Calculated properties

At the DFT-HSE06 level, Sc substituting for V (3-fold site) in Ba3V2O3S4 in P63 (1 in 4) shows a M_tot per cell of 2 μ_B and a maximum spin magnetic moment on a single atom of 1.553 μ_B.
At the DFT-r2SCAN level, a neutral missing strontium atom (22-fold site) in Sr2ScO3F in P4/nmm, No. 129 (28-atom cell, from the pure elements) shows a formation energy of 9.3 eV.
At the DFT-HSE06 level, the (11-20) surface of CsAcTe2 in R-3m (7.2 Å film) shows a calculated E_g of 2.0 eV.
At the DFT-r2SCAN level, Sr2Sc2Ag2TeSe5 in Cm shows an average volume per atom of 26 Å³/atom.
According to DFT-r2SCAN, the FeIr5(010) surface in Cm, No. 8 (5.4 Å film) has a magnetization M of 0.8 Bohr magnetons per atom.
At the DFT-r2SCAN level, a nickel-on-copper substitution in ScTiCu4GaAl in P4/mmm, No. 123 (1 in 16) shows an a-axis lattice constant of 4.262 Å, a c of 6.089 Å, an average bond length at the dopant site (14 nearest neighbors) of 2.783 Å and a relative change in mean atomic volume of -0.412 %.
At the DFT-PBEsol level, a nitrogen-on-oxygen substitution in orthorhombic antiperovskite Ba3SiO (1 in 8) shows a substitutional energy of 4.1 eV.
According to PET-MAD-S 1.6 (machine-learned potential), Sc3TaNb2C6 in C2/m, No. 12 has a lowest ω_opt(Γ) (< 0 if imaginary) of 127.8 cm⁻¹.
At the DFT-PBEsol level, K2NiF6 (potassium hexafluoronickelate(IV)) in Fm-3m, No. 225 shows a calculated largest energy gap near the Fermi level of 1.724 eV and a calculated E_LUMO − E_HOMO of 1.724 eV.
At the DFT-r2SCAN level, a neutral missing hafnium atom (site 1 of 3) in Hf3VC2As2 in P3m1, No. 156 (32-atom cell) shows an average displacement of first-nearest-neighbor atoms away from the defect site of 0.097 Å and a maximum host-atom displacement of 0.214 Å.
According to MACE-MPA-0 (machine-learned potential), a calcium-on-chromium substitution in chromium gallium carbide MAX phase (1 in 16) has a substitutional energy of 1.8 eV.
According to DFT-PBEsol, a tin-on-molybdenum substitution in ZrNbMoN3 in P-3m1, No. 164 (1 in 8) has a substitutional energy of 3.0 eV.
According to r2SCAN+rVV10, a bromine-on-tellurium substitution (6-fold site) in Te4O9 in R-3, No. 148 (1 in 8) has a M_tot per cell of 0.999 μ_B and a maximum spin magnetic moment on a single atom of 0.159 μ_B.
At the DFT-HSE06 level, Ta2Nb4CN5 in P-6m2, No. 187 shows a DOS within ~0.4 eV of E_F of 0.220 states/eV per atom.
According to MVS, a (111)-cut slab of YbTl3 (about 8 Å thick, with In for the outermost Tl) (remark: doubtful) has a DOS within ~0.2 eV of E_F of 0.571 states/eV per atom.
At the DFT-PBEsol level, the rhombohedral holmium oxyfluoride(10-11) surface (9.7 Å film) shows an electron affinity χ of 3.8 eV.
At the DFT-r2SCAN level, a sheet of plumboselite (Pb3SeO5) in Cmc21 (1 layer) (remark: doubtful: it includes the strain energy of another functional's geometry) shows a formation energy from the elements of -1.1 eV per atom.
At the DFT-r2SCAN level, Cu substituting for Ag in Pd5Au4Ag2 in P-1 (1 in 6) shows a DOS within ~0.4 eV of E_F of 0.577 states/eV per atom.
According to DFT-r2SCAN, Y6BiO12 in R-3 has an a-axis lattice constant of 9.911 Å and a c of 9.341 Å.
At the DFT-HSE06 level, the RbCrSe2(11-20) surface in R-3m, No. 166 (3.8 Å film) shows a maximum spin magnetic moment on a single atom of 3.309 μ_B.
At the PET-OMat-S (machine-learned potential) level, a neutral silver antisite on the arsenic site (next to 4 Ag and 4 Ce) in CeAgAs2 in P4/nmm, No. 129 (32-atom cell, from the pure elements) shows a formation energy of 2.2 eV.
According to DFT-HSE06, the LiYS2(001) surface in I4_1/amd, No. 141 (11.0 Å film) has an ionisation energy of 5.5 eV.
At the DFT-PBEsol level, a neutral nitrogen antisite on the zinc site (4-fold site) in Zn2GeSiN4 in Pm, No. 6 (32-atom cell) shows a M_tot per cell of 1 μ_B and a maximum spin magnetic moment on a single atom of 0.344 μ_B.
At the r2SCAN+D3(BJ) level, a freestanding sheet of Mo2S2SeTe in Pm, No. 6 (1 layer) (remark: doubtful) shows an electron affinity χ of 3.8 eV.